DFT results

* initially bare TiN(100), then modified (N replaced by 2 O: 8.4 per nm²), recoil ejection of O from the surface, 0.71 nm² slab at 0 K, outermost O with 2 bonds to substrate Ti, launched at 11.01 eV along the outward normal, single run: r2SCAN molecular dynamics greatest force pulling the O back 5.84 eV/Å, rise of the O at the greatest force 0.98 Å, angle of its flight from the normal (as the O comes clear) 12 degrees, kinetic energy of its lateral motion (as the O comes clear) 0.05 eV, kinetic energy of the slab (as the O comes clear) 0.78 eV, largest displacement in the slab (as the O comes clear) 0.29 Å
* α-quartz SiO2(0001) with 9.7 geminal silanols per nm², recoil ejection of O from the surface, single trajectory, O bonded to 2 Si atoms of the slab and 1.51 Å lower than the highest atom, given 12.93 eV of kinetic energy along the outward normal, 1.44 nm² supercell, T = 0 K: r2SCAN molecular dynamics greatest force pulling the O back 6.34 eV/Å, rise of the O at the greatest force 0.98 Å, angle of its flight from the normal (as the O comes clear) 17 degrees, kinetic energy of its lateral motion (as the O comes clear) 0.06 eV, kinetic energy of the slab (as the O comes clear) 1.49 eV, largest displacement in the slab (as the O comes clear) 0.90 Å